Li2Pd5Sn (space group #139) / r²SCAN / average volume per atom 15.0 Å3/atom
CsO8S2Ti (space group #2) / r²SCAN+U / size of the Ti NMR quadrupolar coupling C_Q 49.3 MHz / highest Ti NQR frequency 10.5 MHz / EFG tensor eigenvalue V_zz for S -2.98 ×10²¹ V/m² / (V_xx − V_yy)/V_zz at the S site 0.44 / size of the S NMR quadrupolar coupling C_Q 5.01 MHz / highest S NQR frequency 2.58 MHz
Ga8Ir2Mn (space group #12) / r²SCAN / E_form -0.24 eV atom⁻¹
(C2H10N2)(C4H2O4) (space group #2) / r²SCAN+rVV10 / splitting of the top two valence bands 0.02 eV